Simulation summary

| crystal | symmetry | functional | bulk modulus [GPa] |
|---|---|---|---|
| ThSiSe | I4/mmm | DFT-r2SCAN | 95 |
| EuMgSi | Pnma | DFT-r2SCAN | 50 |
| ScNi3B | Pm-3m | DFT-r2SCAN | 179 |
| UO3 (uranium trioxide) | Pm-3m | DFT-r2SCAN | 162 |